Computed values

unpassivated Ge(100) reconstructed into asymmetric dimers with p(2×2) periodicity, band of the C-H stretch of CH3 bonded to N (the lower in wavenumber of 2 such; one mode per cell) at the reacting site after the step Hf(NEtMe)4 → Hf(NEtMe)3* + NEtMe*, supercell cross-section 1.3 nm² by DFT-PBEsol (remark: another conformer than in r2SCAN+rVV10; the product may have lower forms) -> mean length of the stretching bonds 1.109 Å
bare a-HfO2 surface, surface Hf atom (bonded to 6 O, and to O of the adsorbate; 2.0 Å below the adsorbate-free surface's top heavy atom) beside reacted acetylacetone (enol) (split into C5H7O2 (on Hf) and H (on O)), adsorption density 0.84 nm⁻² by r2SCAN on r2SCAN+rVV10 geometries (remark: one small patch, and a learned potential made the glass; other products may be lower) -> Bader charge of Hf (ground state) 2.62 e, Bader charge of Hf (with the core hole, counting its charge) 2.76 e
amorphous InGaZnO_x (In/Ga/Zn molar ratio 3/2/1), Ga atom (neighbours O at 1.82, 1.82 and 1.86 Å; H at 1.58 Å; nearest metal In at 2.90 Å; 1.58 Å from the defect) at an O vacancy holding two H (charge 0; as two H on metals; the missing O was bonded to 2 In and 1 Ga; nearest metals Ga at 2.0 Å, In at 2.0 Å, In at 2.2 Å, Ga at 3.2 Å and Ga at 3.4 Å) by DFT-r2SCAN (remark: such values missed their lab check; a learned potential made the glass) -> quadrupole coupling C_Q of ⁷¹Ga -4.6 MHz, field-gradient asymmetry η 0.54
Zn4SeS3 (space group P-43m, no. 215), substitutional cadmium on the zinc site (Cd_Zn), alloy with ordered site occupancies by DFT-HSE06 (remark: this charge state isn't settled) -> distance from the Cd atom to its nearest neighbour, S (charge 0) 2.49 Å, displacement of the Cd atom from the lattice site (charge 0) 0.00 Å